Simulation summary

- InGaZnO4 in a low-density amorphous state at 4.75 g/cm³, Zn atom (bonded to 3 O; 3.98 Å from the defect) at an O vacancy (charge +2; the missing O was bonded to 1 In, 1 Ga and 1 Zn; nearest metals In at 2.3 Å, Zn at 2.4 Å, Ga at 2.7 Å, Zn at 2.9 Å and Zn at 3.5 Å): HSE06 on r2SCAN geometries (remark: such values missed their lab check; a learned potential made the glass; includes a lasting rearrangement of the glass) ⁶⁷Zn NMR quadrupolar coupling parameter C_Q 57.3 MHz